formula	symmetry	system	method	result
Pt4Au (101)	I4/m	10.0 Å thick film	HISS	density of states within about 0.2 eV of the Fermi level 0.656 states/eV per atom
BaMnN3	-	(100)-oriented film, film thickness ~8 Å, plane indexed on the ordered lattice, Re replacing the outermost Mn atoms	DFT-PBEsol	density of states within about 0.2 eV of the Fermi level 0.393 states/eV per atom
CaY2Ru	-	(110) film, about 10 Å thick (on the ordered crystal's own axes)	DFT-r2SCAN	density of states within about 0.2 eV of the Fermi level 0.882 states/eV per atom
potassium hexafluoroplatinate(V)	R-3	(11-20) facet, 7.4 Å thick film	DFT-r2SCAN	density of states within about 0.2 eV of the Fermi level 1.502 states/eV per atom
SrCaAg3	Cmcm	-	DFT-r2SCAN	density of states within about 0.2 eV of the Fermi level 0.453 states/eV per atom
GaAl2PAs2	Immm	-	OFR2	density of states within about 0.2 eV of the Fermi level 0.417 states/eV per atom
Pd5Se4 (100)	P2_1/c	12.9 Å thick film	vdW-DF2	density of states within about 0.2 eV of the Fermi level 0.555 states/eV per atom
L12 Fe3Ni	Pm-3m	-	DFT-PBEsol	density of states within about 0.2 eV of the Fermi level 1.475 states/eV per atom; spin polarisation near the Fermi level 16.84 %; largest spin moment on one atom 1.860 μB